Computed values

- TiNb₈ (No. 139), Mo_{Nb} (next to 6 Nb and 2 Ti), 1 in 24: GAM mean density of states in a window of roughly ±0.4 eV centred on EF 1.490 states/eV per atom
- Ni8Cu (I4/mmm): GGA-PBEsol mean density of states in a window of roughly ±0.4 eV centred on EF 1.516 states/eV per atom, degree of spin polarisation around EF -59.48 %, highest spin moment of any atom 0.589 μB
- V₆RhGa (No. 200), Au_{Rh}, 1 in 4: WC mean density of states in a window of roughly ±0.4 eV centred on EF 1.194 states/eV per atom
- ScRu₂RhGa₄ (No. 166), In_{Ga} (next to 6 Ga, 1 Rh, 4 Ru and 3 Sc), 1 in 16: r²SCAN mean density of states in a window of roughly ±0.4 eV centred on EF 0.355 states/eV per atom
- Fe₄Pt₅Pd (No. 123): vdW-DF-cx mean density of states in a window of roughly ±0.4 eV centred on EF 0.877 states/eV per atom, degree of spin polarisation around EF -27.27 %, highest spin moment of any atom 2.998 μB
- CoPt₄Ni₃Si₈ (No. 6): HSE mean density of states in a window of roughly ±0.4 eV centred on EF 0.186 states/eV per atom
- Pt₃Se₄Te₂ (No. 146), S_{Te} (site 2 of 2), 1 in 8: HSE06+D3(BJ) mean density of states in a window of roughly ±0.4 eV centred on EF 0.205 states/eV per atom
- SrCaAg₂ (No. 123): v2-sregTM mean density of states in a window of roughly ±0.4 eV centred on EF 0.691 states/eV per atom
- Pt4Zn3Au (Fmm2): SG4 mean density of states in a window of roughly ±0.4 eV centred on EF 0.408 states/eV per atom, formation energy referenced to the Pmmn phases of PtZn and PtAu -3.483 meV per atom
- YRu2Zn2C (P4/mmm), neutral H interstitial, 24-atom cell: OFR2 mean density of states in a window of roughly ±0.4 eV centred on EF 0.434 states/eV per atom
- Ta₅S₈ (No. 12): r2SCAN+D3(BJ) mean density of states in a window of roughly ±0.4 eV centred on EF 0.316 states/eV per atom
- ScPtPd₂ (No. 123): GGA-PBEsol mean density of states in a window of roughly ±0.4 eV centred on EF 0.713 states/eV per atom
- Co₃NiCu₄ (No. 38), Va_{Cu}⁰ (next to 4 Co, 6 Cu and 2 Ni), 32-atom cell: GGA-PBEsol mean density of states in a window of roughly ±0.4 eV centred on EF 0.932 states/eV per atom, degree of spin polarisation around EF -61.05 %, net magnetic moment of the simulation cell (spin only) 21.15 μB, highest spin moment of any atom 1.634 μB
- Mg₄IrPtAl₂ (No. 187), Zn_{Pt}, 1 in 4: r2SCAN+SOC (remark: doubtful) mean density of states in a window of roughly ±0.4 eV centred on EF 0.331 states/eV per atom
- Rh₆B₂Sn₃Bi₂ (No. 189), Pd_{Rh}, 1 in 12: LDA mean density of states in a window of roughly ±0.4 eV centred on EF 0.451 states/eV per atom
- LaNiSb₂ (No. 129), Sbᵢ⁰, 32-atom cell: BEEF-vdW mean density of states in a window of roughly ±0.4 eV centred on EF 0.527 states/eV per atom